DFT results

When the reaction Ru(EtCp)(dmpd) → C14H19Ru* + H* (by C-H scission; Ru(EtCp)(dmpd) = (2,4-dimethylpentadienyl)(ethylcyclopentadienyl)ruthenium) at a full inhibitor layer of trimethoxy(propyl)silane (bound by Si(nPr)(OMe)3 → SiC6H15O3* + ½ H2; 1.9 per nm²), less one molecule per cell, on clean Ru(0001) (1.57 nm² cell) is calculated with r2SCAN+rVV10, the Bader charge of the reacting Ru atom at the transition state is 0.07 e, the Bader charge of the reacting C atom at the transition state is -0.25 e and the Bader charge of the reacting H atom at the transition state is -0.01 e.

We ran ωB97M-V//r2SCAN+rVV10 on the ligand transfer Cl* + HCOOH → HCOO* + HCl, which hands HCOO to a top Ni atom (originally bonded to 5 Cl) on NiCl2(10-14) (1.44 nm² cell) (remark: r2SCAN+rVV10 missed its lab check on barriers; a lower path may exist) and found that its activation barrier (from the adsorbed state) is 1.08 eV, its transition-state energy (relative to the separated reactants) is 0.11 eV, its reverse barrier (from the adsorbed products) is 0.05 eV and its overall barrier (largest rise from any state to a later one, desorption included) is 1.32 eV.

When the Os interstitial in diamond cubic elemental silicon (Fd-3m) (charge -1, spin 1/2, about D2d symmetry, nucleus: Si with 4 Si at 2.35 to 2.36 Å, 5.95 Å from the atom with the most spin, mean of 8 alike) is calculated with PBEsol on HSE06 geometries (remark: the isotropic part lacks core polarization), the isotropic ²⁹Si hyperfine coupling a is -8.31 MHz and the axial ²⁹Si hyperfine coupling b (A∥ = a + 2b) is -0.64 MHz.

We ran r²SCAN on an O atom (bonded to 2 In and 2 Zn; to 3 In and 1 Zn without the defect; 2.13 Å from the defect) at an O vacancy holding one H (charge +1; as H on metal; the missing O was bonded to 2 In and 2 Zn; nearest metals Zn at 1.8 Å, In at 2.1 Å, In at 2.5 Å, Zn at 2.6 Å and In at 3.1 Å) in a-InGaZnO (In:Ga:Zn = 3:1:2) (remark: not checked against measurements; a learned potential made the glass; without the cell's charged background, about 0.2 eV higher per unit of positive charge; with the core hole its sign may differ) and found that its initial-state O 1s binding-energy shift (relative to its element's mean in the defect-free film) is 0.45 eV and its initial-state O 1s binding-energy shift (relative to the same atom without the defect) is 0.39 eV.

We ran r²SCAN on the P21/c monoclinic phase of HfO2 with Ca dopants at 6.25% of cation sites and charge-neutralizing O vacancies at 3.12% of sites (stress-free, one quasi-random Hf30Ca2O62 cell) (remark: not checked against measurements) and found that its shortest edge of the pseudocubic cell is 5.139 Å, its middle edge of the pseudocubic cell is 5.181 Å and its longest edge of the pseudocubic cell is 5.317 Å.

We ran rev-vdW-DF2 on H2S on an otherwise clean Cu(110) surface (coverage 0.93 per nm², intact) and found that its shortest bond from adsorbate S to surface Cu is 2.32 Å.

When scission of surface-bound Al(CH2CHCH2)I2 into surface-bound AlI2 and CH2CHCH2 on the Al/Co termination of CoAl(110) is calculated with r2SCAN+rVV10//rev-vdW-DF2 (remark: the same calculation in rev-vdW-DF2 missed its lab check; only an estimate, as no saddle converged; the slab's lower magnetic state isn't used), the energy of the transition state relative to the gas-phase reactant is -3.27 eV.

We ran PBE0-D3(BJ) on r2SCAN+rVV10 geometries on one Ne atom in amorphous SiOCN (hydrogen content 11 at.%, cell composition Si40O40N18C10H14) (at one cell's bottleneck, in a ring of 7 Si, 2 N and 5 O atoms, centred 1.73 Å from the nearest atom of the undisturbed glass, closest contact Ne to O 2.31 Å) (remark: not checked against measurements; the glass is a bond-switching model) and found that its barrier to permeation (highest point of the easiest path through the glass, relative to the free gas) is 1.14 eV and its barrier to diffusion (highest point of the easiest path through the glass, relative to the lowest site) is 1.22 eV.

We ran HSE on Ge on Hf's site in HfZrO4 (Cmmm) (remark: the host's gap may be too narrow) and found that its transition level above valence band (0/-2) is 3.91 eV and its transition level below conduction band (0/-2) is 1.41 eV.

We ran harmonic transition-state theory on RPBE//rev-vdW-DF2 on the reaction H2O* + Br* → HBr* + OH* on Si-terminated hexagonal MoSi2(10-11) (remark: the surface itself rearranges) and found that its log10 of the forward rate constant in s⁻¹ (200 °C, per site at unit coverages) is 7.4, its log10 of the forward rate constant in s⁻¹ (300 °C, per site at unit coverages) is 8.2 and its log10 of the forward rate constant in s⁻¹ (400 °C, per site at unit coverages) is 8.8.

We ran a collision-limit estimate on CCSD(T)//PBE0-D3(BJ) on the gas-phase reaction Si(nPr)Cl3 → Si(nPr)Cl2 + Cl (remark: not checked against measurements) and found that its log10 of an upper bound on the high-pressure rate constant in s⁻¹ (200 °C) is -33.9, its log10 of an upper bound on the high-pressure rate constant in s⁻¹ (300 °C) is -25.0 and its log10 of an upper bound on the high-pressure rate constant in s⁻¹ (400 °C) is -18.7.

We ran transition-state theory on rev-vdW-DF2//r2SCAN+rVV10 on the reaction Ge-H* + SiHCl3 → Ge-Cl* + SiH2Cl2 on Si0.5Ge0.5(100)-(2×1) with the dangling bond of each dimer atom saturated by one H (1.22 nm² cell, gas at 10 Pa) (remark: this method missed its lab check on sticking probabilities; one random arrangement of the alloy) and found that its log10 of the net rate per site in s⁻¹, ignoring competing reactions (150 °C) is -11.5, its log10 of the net rate per site in s⁻¹, ignoring competing reactions (250 °C) is -9.2, its log10 of the net rate per site in s⁻¹, ignoring competing reactions (350 °C) is -7.6 and its log10 of the net rate per site in s⁻¹, ignoring competing reactions (450 °C) is -6.5.